HSE gives the BeCdO2 (110) surface (I-42d) (thickness t = 4.9 Å) a surface energy of 0.88 J/m2.
r²SCAN predicts that Mg substituting for Zn in BaSrPd2Zn2 (P-3m1) (1 in 8) has a lattice constant a of 4.455 Å, a lattice constant c of 8.947 Å, a mean distance from the doped site to its 3 nearest neighbours of 2.641 Å and a change in volume per atom of 1.337 %.
GGA-PBEsol predicts that a neutral Al vacancy (next to 3 As and 1 P) in InAlPAs (P1) (32-atom cell) has a calculated widest gap near the Fermi level of 0.804 eV and a calculated gap between filled and empty levels of 0.000 eV.
DFT-LDA gives the Ta4C2N (11-20) surface (R-3m) (thickness t = 6.2 Å) a work function of 3.74 eV.
rVV10 gives a substitutional I impurity at the Se site (ISe) (site 5 of 5) in Mg3Cd3Se5Te (P3m1) (1 in every 20 substituted) (remark: doubtful: it includes the strain energy of another functional's geometry) a substitution energy of 1.01 eV.
r²SCAN gives a thin (11-20)-oriented layer of MgCuAs (thickness t ≈ 8 Å (ordered-cell indices), Zn substitution at the outermost Mg sites) a calculated band gap of 0.34 eV.
MS1 gives TaNb3Rh12 (Im-3m) a formation energy of -0.62 eV/atom.
r²SCAN gives Y4O (Pm-3m) a density of states within about 0.4 eV of the Fermi level of 1.181 states/eV per atom.